Calculated properties

crystal, space group, system, theory, remark, result
fluorinated monoclinic HfO2(-111) surface (18.3 F/nm²), -, "surface F atom (bonded to Hf; 0.5 Å below the adsorbate-free surface's top heavy atom) beside intact adsorbed SiHMe3, coverage 0.76 per nm²", r2SCAN+rVV10, "the surface is metastable, as it has a lower form; a bond of the surface opens", bond distance R(F–Hf) 1.92 Å
HfSiO4, I41/amd, "F on O's site next to a vacancy of O, charge -1, Cs symmetry", DFT (r2SCAN), -, minimum F-Hf bond distance at the defect site 2.059 Å; net μ_spin 0 μB